When TlAlCl2F4 (C2/m) is calculated with PBEsol, the computed smallest direct gap is 1.574 eV.